compound, symmetry, method, volume [Å³ per atom]
ReMoS₂Se₂, "P3m1, No. 156", optB88-vdW, 19.4